First-principles data

1. the aqueous cleavage of the Ge-F bond of Ge(OH)3-F by OH⁻, 3 further explicit waters, etchant at 1 mol/L, associative path: B3LYP-D4/C-PCM (remark: this method missed its lab check) Gibbs free energy rise ΔG (25 °C, between the two barrier-defining points of ωB97M-V) 33.1 kJ/mol
2. RhI* → Rh* + I* on the Si-terminated (011) facet of RhSi (MnP structure type, axes b < a < c): r2SCAN+rVV10//rev-vdW-DF2 (remark: this method puts whole depositions too far uphill) energy of reaction with all species adsorbed separately 0.68 eV
3. gas-phase dissociative electron attachment e⁻ + AlPhCl2 → AlCl2⁻ + Ph: ωB97M-V//ωB97X-D3(BJ) (remark: not checked against measurements) thermodynamic threshold energy at 0 K 1.69 eV
4. Si(100)-(2×1), with one H on each dimer atom, inhibitor layer of aniline (bound by aniline → C6H6N* + H*, opening a bond of the surface), 1.18 nm² cell: optB88-vdW//r2SCAN+rVV10 (remark: r2SCAN+rVV10 missed its lab check on layers' densities and losses; this layer may not form) differential adsorption reaction energy per molecule, 0 → 0.8 molecules/nm² (negative = exothermic) -0.77 eV, differential adsorption reaction energy per molecule, 0.8 → 1.7 molecules/nm² (negative = exothermic) -1.12 eV, differential adsorption reaction energy per molecule, 1.7 → 2.5 molecules/nm² (negative = exothermic) -0.58 eV, differential adsorption reaction energy per molecule, 2.5 → 3.4 molecules/nm² (negative = exothermic) -0.71 eV
5. pristine Mo(110), band of the symmetric Mo-N stretch of NH2 bonded to two Mo (mixed with the skeletal bend at Mo bonded to 10 Mo and N; one mode per cell) at the reacting site after the step NH3 → NH2* + H* (NH3 dissociates at a bond to H), in-plane cell area of 1.1 nm²: rev-vdW-DF2 (remark: not checked against measurements; the product may have lower forms) out-of-plane IR intensity per cell 0.6 km/mol
6. amorphous In-Ga oxide (In:Ga = 2:1), In atom (bonded to 6 O at 2.05 to 2.60 Å), defect-free, quenched sample 2: HSE06 on r2SCAN geometries (remark: such values missed their lab check, which had only other elements; a learned potential made the glass) ¹¹⁵In NQCC (C_Q) -371 MHz
7. [NbOF3(OH)(H2O)]⁻(aq), singlet state, distorted octahedral geometry: ωB97M-V/SMD//B3LYP-D4 with no outer waters HOMO energy -11.022 eV, ε_LUMO (orbital may be diffuse) 0.790 eV, implicit solvation energy -298.1 kJ/mol, electric dipole moment with respect to the center of mass 9.08 D
8. binding of F⁻ to [BiF2(H2O)5]⁺ in water to give [BiF3(H2O)2] and 3 H2O: ωB97M-V/C-PCM//B3LYP-D4 with no outer waters (remark: the same calculation in ωB97M-V/SMD missed its lab check) log10 of the complex formation constant at 25 °C 19.9
9. aqueous WO2(OH)-OWO2OH + OH⁻ reaction (W–O cleavage, WO3 cluster model), with 4 extra water molecules treated explicitly, 1 mol L⁻¹ etchant, via hydrolysis: LC-ωPBE-D3(BJ)/SMD//B3LYP-D4 (remark: this method missed its lab check; the change with temperature is unreliable; the metal has fewer neighbors than in many solids, so may react far more easily than its film; the metal may hold too few waters; ωB97M-V's barriers on metals are below measured ones; forms with a further bridge, which can be much lower, were left out) lg(k/s⁻¹) per bond from Eyring theory at 80 °C and c(etchant) = 1 mol/L 5.1
10. amorphous InGaZnO4 with 6.9 OH per nm², band of the O-H stretch of OH bonded to two Zn (the lower in wavenumber of 2 such; one mode per cell), 1.2 nm² cell: DFT-PBEsol (remark: not checked against measurements; one small patch, and a learned potential made the glass) out-of-plane IR intensity per cell 15 km/mol
11. hydroxylated wurtzite ZnO(10-10), with 3.0 terminal OH, 3.0 bridging OH and 3.0 H2O per nm², reaction O-H* + Hf(NEtMe)4 → O-Hf(NEtMe)3* + HNEtMe (first ligand exchange), 1.34 nm² cell: RPBE//r2SCAN+rVV10 (remark: not checked against measurements; includes a rearrangement after desorption) ΔE_des of the gaseous product -1.21 eV
12. interstitial C at the asymmetric 22° grain boundary (10 -9 -1 7)/(5 -11 6 7) in hcp Ru, site ranked 3 of 101 from the most stable by a learned potential, 0.84 solute atoms per nm²: PBEsol + Landauer transport (remark: the same calculation in r2SCAN missed its lab check on pure metals' clean boundaries) impurity-induced excess boundary resistance (resistance × area) -0.013 fΩ m², RA product 0.654 fΩ m², mean probability of electron backscattering into the (10 -9 -1 7) grain for incidence from that grain 50.2 %, mean probability of electron backscattering into the (5 -11 6 7) grain for incidence from that grain 51.4 %, G/A (Landauer) 0.7771 ×10¹⁵ S/m²
13. wurtzite gallium mononitride (P63mc), complex formed by an O-for-N substitution and a Zn-for-Ga substitution, q = 0: DFT-r2SCAN (remark: such values missed their lab check) initial-state contribution to the N 1s XPS binding-energy shift from the pristine crystal, averaged over 3 atoms 2.5 Å from the defect centre -0.40 eV, initial-state contribution to the N 1s XPS binding-energy shift from the pristine crystal, averaged over 2 atoms 3.8 Å from the defect centre 0.14 eV, initial-state contribution to the N 1s XPS binding-energy shift from the pristine crystal, averaged over 2 atoms 4.0 Å from the defect centre 0.12 eV
14. OH adsorbed on the (100) facet of RuAl with Al as the terminating layer: rev-vdW-DF2 minimum adsorbate–surface O–Al distance 1.98 Å, O–H bond length in the adsorbate 0.98 Å
15. amorphous multicomponent oxide with In, Ga and Zn cations in a mole ratio of 1:1:2, O atom (bonded to 3 In at 2.06 to 2.13 Å), quenched structure 1, no defects: HSE06 on r2SCAN geometries (remark: such values missed their lab check; a learned potential made the glass) ¹⁷O QCC (C_Q) 4.46 MHz
16. amorphous gallium-zinc oxide (5:1 Ga:Zn), O atom (bonded to 3 Ga at 1.82 to 1.92 Å), quenched structure 2, no defects: HSE06 on r2SCAN geometries (remark: such values missed their lab check; a learned potential made the glass) ¹⁷O QCC (C_Q) 4.63 MHz